{"formula": "(101) face of alpha-cristobalite SiO₂ carrying 4.9 hydroxyls per square nanometre as single silanols", "case": "surface Si atom (bonded to 3 O, and to C of the adsorbate; 1.6 Å below the adsorbate-free surface's top heavy atom) beside reacted C2H2 (turned into C2H3O (with OH from the slab, on Si)), coverage 0.61 per nm²", "xc": "PBEsol ΔSCF on r2SCAN+rVV10 geometries", "remark": "its lab check passed, but had no case like this; other products may be lower", "BE(Si 2p3/2) relative to E_vac of the surface prior to adsorption (single-line experimental calibration) [eV]": 107.83, "Si 2p3/2 BE shift from the substrate signal [eV]": -0.58}
{"formula": "p(2×2) asymmetric-dimer reconstruction of clean Si(100)", "case": "surface Si atom (bonded to 3 Si, and to F of the adsorbate; 0.3 Å below the adsorbate-free surface's top heavy atom) beside reacted HF (split into F (on Si) and H (on Si)), coverage 0.85 per nm²", "xc": "HSE06 ΔSCF on r2SCAN+rVV10 geometries", "remark": "other products may be lower", "BE(Si 2p3/2) relative to E_vac of the surface prior to adsorption (single-line experimental calibration) [eV]": 105.61, "Si 2p3/2 BE shift from the substrate signal [eV]": 1.32}